Computed values

Within r2SCAN+rVV10, Zr5ZnSb2 [#5] is found to have a modulus of elasticity in shear of 58 GPa and a Young's modulus of 149 GPa. Within r2SCAN+rVV10, Sb5AsTe3 [#156] is found to have a modulus of elasticity in shear of 24 GPa and a Young's modulus of 58 GPa. Within r2SCAN+rVV10, ilmenite-type ZnGeO3 [R-3] is found to have a modulus of elasticity in shear of 67 GPa and a Young's modulus of 180 GPa. Within r2SCAN+U, 4H-strontium manganite is found to have a modulus of elasticity in shear of 82 GPa and a Young's modulus of 205 GPa. Within r²SCAN, Sc8Zr4ReCo2InSi2 [#71] is found to have a modulus of elasticity in shear of 56 GPa and a Young's modulus of 139 GPa. SrCuMg30O32 [P4/mmm] was studied in r2SCAN+U, where its modulus of elasticity in shear equals 121 GPa and its Young's modulus equals 291 GPa. CoNiZnGa5 [#31] was studied in r2SCAN+rVV10, where its modulus of elasticity in shear equals 67 GPa and its Young's modulus equals 167 GPa. Within r²SCAN, Ti6CO2 [#162] is found to have a modulus of elasticity in shear of 80 GPa and a Young's modulus of 212 GPa.